Computed values

1. ordered Hf$_{0.5}$Ti$_{0.5}$O$_{2}$ (Pmmn), at 8 GPa: DFT (PBEsol) theoretical minimum vertical band gap 2.271 eV
2. ordered Ba$_{0.5}$Ca$_{0.5}$GeO$_{3}$ (P4/mmm): MACE-MPA-0 (machine-learned potential) (remark: without LO-TO splitting) highest phonon wavenumber at q = 0 (without LO–TO splitting) 720 cm^-1
3. Mo$_{3}$Ta$_{2}$CN$_{4}$ (P3m1): PET-OMat-S (machine-learned potential) mean atomic volume 10.6 Å^3/atom
4. Ti$_{3}$SrBa$_{2}$O$_{9}$ (P4mm), +0.8% (001) biaxial strain: rigid-ion Morse (force field) (remark: doubtful) strain energy E$_{s}$ 1.090 meV/atom, mean in-plane normal stress in the tension-positive convention 1.720 GPa
5. ordered Rb$_{0.5}$K$_{0.5}$CaF$_{3}$ (Fm$\bar{3}$m), under uniaxial strain of +3% in the [001] direction: DFT (PBE) conduction-band effective mass 0.54 m_0
6. Ge$_{2}$N$_{2}$O (Cmc2$_{1}$): DFT (PBE) harmonic average of the effective mass of holes over crystal directions 1.522 m_0
7. RuCaSrO$_{4}$ (I4mm): DFT (PBEsol) density of states within about 0.2 eV of the Fermi energy 0.461 states/eV per atom
8. ordered Mg$_{0.5}$Hg$_{0.5}$Se$_{0.25}$Te$_{0.75}$ (Pmm2), in the unit cell of Cd$_{2}$Hg$_{2}$SeTe$_{3}$: DFT (PBE) average nearest-neighbor distance 2.781 Å, average Mg-site bond length (4 nearest neighbors) 2.800 Å
9. Ba3Cd2Sb4 (C2/m): DFT (PBE) theoretical bandgap energy 0.00 eV
10. PdP$_{6}$H$_{12}$O$_{4}$ (C2/m): DFT (PBEsol) (remark: doubtful: it includes the strain energy of another functional's geometry) heat of formation -0.47 eV atom⁻¹
11. YLa$_{5}$O$_{9}$ (R3): DFT (PBEsol) mean atomic volume 15.5 Å^3/atom
12. CaMg2PBi (P3m1): LAK harmonic average of the effective mass of holes over crystal directions 0.227 m_0
13. Co$_{3}$Pd$_{2}$RuSi$_{3}$ (Amm2): DFT (PBEsol) mean atomic volume 12.2 Å^3/atom
14. ordered CdS$_{0.25}$Se$_{0.75}$ (Cm): AM05 mean atomic volume 27.7 Å^3/atom
15. MoReO$_{6}$ (P4/mmm), -2% (001) biaxial strain: DFT (PBEsol) density of states within about 0.2 eV of the Fermi energy 0.154 states/eV per atom, strain energy E$_{s}$ 24.67 meV/atom, mean in-plane normal stress in the tension-positive convention -15.01 GPa
16. stannite InZn$_{2}$CuSe$_{4}$, at 1 GPa: HSE06 hybrid DFT theoretical minimum vertical band gap 1.350 eV